Calculated properties

crystal  system  theory  remark  energy of the molecule beside the bond before it reacts (relative to the free gas and the empty glass) [eV]
As$_{2}$Se$_{3}$ with an amorphous structure  reaction Se-Se + HCl → Se-Cl + H-Se of one molecule with one Se-Se bond, at one 2.33 Å bond picked as typical, with the attacked Se bonded to 1 Se and 1 As, and the leaving Se to 1 Se and 1 As at an angle of 108° to the bond  PBE0-D3(BJ) on r²SCAN+rVV10 geometries  not checked against measurements; a learned potential made the glass  -0.38